DFT results

Q: What does LDA give for a nanosheet of monoclinic SbSe₂ (C2/m) (1 ML)?
A: The ionization energy is 5.3 eV.

Q: What does PET-OMat-S (machine-learned potential) give for a (0001)-oriented surface of hexagonal neptunium tribromide (NpBr₃) (P6₃/m) (8.7 Å thin film)?
A: The E_surf is 0.0 J/m².

Task: estimate the r2SCAN+D3(BJ)-ATM result for tetragonal Sn₄Rh (I4₁/acd).
Answer: heat of formation -0.2 eV atom⁻¹

Task: estimate the GAM result for a Li_Si center (site 1 of 2) in orthorhombic silica (SiO₂) (P2₁2₁2₁) (1 of 8 replaced).
Answer: computed largest energy gap near the Fermi level 4.271 eV and computed occupied-unoccupied gap 0.252 eV
When undoped SiO2 (quartz, P3121) is measured, the band gap is 9.0 eV (approximate).

Task: estimate the mTASK result for tetragonal PbSr₄O₅ (I4).
Answer: computed largest energy gap near the Fermi level 4.540 eV and computed occupied-unoccupied gap 4.540 eV

Q: What does r2SCAN give for the (100) surface of GaTaO4 (C2/m) (6.0 Å film)?
A: The E_surf is 1.9 J/m².

Task: estimate the MACE-MPA-0 (machine-learned potential) result for orthorhombic CuAgCa₄N₂ (Amm2).
Answer: heat of formation -0.6 eV atom⁻¹

Q: What does HSE06 give for an In_Sn center in tetragonal SnCu₂MgTe₄ (I4̄2m) (1 of 4 replaced)?
A: The computed largest energy gap near the Fermi level is 0.801 eV and the computed occupied-unoccupied gap is 0.000 eV.

Q: What does optPBE-vdW give for a Si_In center (next to 1 In and 3 S) in monoclinic GaIn₃SeS₃ (Pm) (1 of 12 replaced) (remark: doubtful: it includes the strain energy of another functional's geometry)?
A: The energy of substitution is 1.2 eV.

Q: What does HSE06 give for As substituting for Se (next to 4 Zn) in CdZn3Se2Te2 (Pmm2) (1 in 8)?
A: The energy of substitution is 2.3 eV.

Task: estimate the HSE06 result for monoclinic scandium(III) telluride (Sc₂Te₃) (P2₁/m).
Answer: heat of formation -1.5 eV atom⁻¹

Q: What does PBEsol give for Sn substituting for In (site 1 of 8) in In4P3Sb (P1) (1 in 16)?
A: The energy of substitution is 0.8 eV.

Q: What does r2SCAN-L give for Sn2BiSbSe5 (Cm) (remark: doubtful: it includes the strain energy of another functional's geometry)?
A: The heat of formation is -0.3 eV atom⁻¹.

Task: estimate the DD-RSH-CAM result for monoclinic Al₄GaInAs₆ (Pm).
Answer: computed largest energy gap near the Fermi level 1.971 eV and computed occupied-unoccupied gap 1.971 eV

Task: estimate the PBEsol result for a neutral Au interstitial in Sr2Pd3AuGa4 (P-4m2) (30-atom cell).
Answer: average DOS within approximately ±0.4 eV of the Fermi level 0.466 states/eV per atom

Q: What does PBEsol give for trigonal LaLi₂NaP₂ (P3̄m1)?
A: The cell volume per atom is 19 Å^3/atom.